First-principles data

## C10H8ClN3O4 in P21
r2SCAN+rVV10 results
splitting of the top two valence bands: 0.00 eV

## RhGeTe in P21/c
DFT-r2SCAN results
ratio of bulk modulus to shear modulus: 1.60
longitudinal sound velocity vL: 5.08 km s⁻¹
shear-wave speed cs: 2.97 km s⁻¹
vm: 3.29 km s⁻¹
Debye characteristic temperature: 360 K
minimum lattice thermal conductivity: 0.83 W m⁻¹ K⁻¹

## SCl₂ in P2₁2₁2₁, No. 19
r2SCAN+rVV10 results
bulk elastic modulus: 12 GPa

## CaLaInSn in Pmmm, No. 47
DFT-r2SCAN results
Fermi-level DOS projected onto Ca 3d orbitals (per eV per Ca atom): 0.21
Fermi-level DOS projected onto La 5d orbitals (per eV per La atom): 0.56
Fermi-level DOS projected onto La 4f orbitals (per eV per La atom): 0.11
Fermi-level DOS projected onto In 5s orbitals (per eV per In atom): 0.042
Fermi-level DOS projected onto In 5p orbitals (per eV per In atom): 0.34
Fermi-level DOS projected onto Sn 5s orbitals (per eV per Sn atom): 0.031